First-principles data

Formula; Symmetry; Theory; Bulk elastic modulus [GPa]
Ca3Sc2HfAs6; C2/m; MACE-MPA-0 (machine-learned potential); 65